Calculated properties

HSE06 hybrid DFT run on diamond cubic silicon, Ir_{Si}, charge 0, spin 1/2, about C3v symmetry, nucleus: Si with 4 Si at 2.35 to 2.36 Å, 7.62 Å from the atom with the most spin, mean of 3 alike finished: Voronoi spin population of the atom = 0.008 electrons, s-orbital spin population in the atom's PAW sphere = 0.001 electrons, PAW-sphere p spin population of the atom = 0.003 electrons
r²SCAN on HSE06 geometries run on baddeleyite-type hafnium oxide, Mn_{Hf}, charge +1, spin 2, about C1 symmetry, nucleus: Mn with 6 O at 1.84 to 2.07 Å, part of the defect and with the most spin (remark: the ground state is unsure) finished: Voronoi spin population of the atom = 2.892 electrons
PBEsol on HSE06 geometries run on 4H-silicon carbide, Ti_{i}, 4H polytype, charge +2, spin 1, about C3v symmetry, nucleus: Si with 4 C at 1.88 Å, 3.95 Å from the atom with the most spin, mean of 3 alike finished: Voronoi spin population of the atom = 0.014 electrons
HSE06 hybrid DFT run on α-quartz silica, B_{Si}, charge 0, spin 1/2, about C1 symmetry, nucleus: Si with 4 O at 1.61 to 1.62 Å, 4.18 Å from the atom with the most spin finished: Voronoi spin population of the atom = 0.000 electrons
HSE06 hybrid DFT run on β-Si3N4 (space group P63/m), Sb on Si's site, charge 0, spin 1/2, about Cs symmetry, nucleus: Si with 4 N at 1.67 to 1.74 Å, 3.07 Å from the atom with the most spin, mean of 2 alike (remark: this charge is never the stable one) finished: Voronoi spin population of the atom = 0.015 electrons, s-orbital spin population in the atom's PAW sphere = 0.001 electrons, PAW-sphere p spin population of the atom = 0.004 electrons, integrated d spin density inside the atomic PAW sphere = 0.006 electrons
r²SCAN on HSE06 geometries run on zinc-blende SiGe (space group F-43m), interstitial C, an ordered alloy, charge -1, spin 1/2, about Cs symmetry, nucleus: Si with 4 Ge at 2.40 to 2.49 Å, 5.86 Å from the atom with the most spin finished: Voronoi spin population of the atom = 0.052 electrons
r²SCAN on HSE06 geometries run on rutile tin dioxide (space group P42/mnm, #136), V_{O}–V_{Sn} complex, charge -1, spin 1/2, about C1 symmetry, nucleus: Sn with 6 O at 1.97 to 2.10 Å, 5.04 Å from the atom with the most spin finished: Voronoi spin population of the atom = 0.000 electrons